Simulation summary

HSE06 hybrid DFT gives interstitial Zn near the interface in model 2 of a-SiO2 on a-InGaZnO4 (3.9 Å into the amorphous SiO2 from interface 2, bonded to 3 O at charge +2, unbonded at charge 0) (remark: one site in one model; one charge is only metastable; this method missed its lab check; includes rebonding) a vertical charge transition level above the VBM of amorphous InGaZnO4 (charge 0 → +1) of 1.88 eV, a Franck-Condon relaxation energy in charge state +1 after the vertical transition from 0 of 1.55 eV and a configuration-coordinate difference ΔQ between the +1 and 0 charge states of 10.0 amu^½ Å.